Computed values

Within vdW-DF-cx, the monoclinic MnCu2Zn6(010) surface in C2/m (5.7-Å-thick slab) (remark: not the ground state) is found to have a work function of 3.94 eV.
Neutral V_Mo (site 3 of 3) in trigonal W2Mo3AlN6 in P3m1 (48-atom simulation cell) was studied in MS-B86bl, where its mean density of states in a window of roughly ±0.4 eV centred on EF equals 0.534 states/eV per atom.
Neutral V_Au (12-fold site) in tetragonal Au5AgGa in P4/mmm (28-atom simulation cell) was studied in HSE06, where its mean density of states in a window of roughly ±0.4 eV centred on EF equals 0.266 states/eV per atom.
tetragonal Rh5Cu in P4/mmm was studied in PBEsol, where its formation energy per atom equals 0.04 eV/atom.